At the EAM (force field) level, Al7Cu3Co4 (space group P3m1, #156) (remark: doubtful: it relaxed to a cell whose proportions differ from the given one's by over 8%) shows a lowest optical phonon at the zone centre (negative if imaginary) of 24.83 cm⁻¹.
At the DFT-PBE level, CdTi2 (space group I4/mmm, #139) shows a lowest optical phonon at the zone centre (negative if imaginary) of 99.85 cm⁻¹.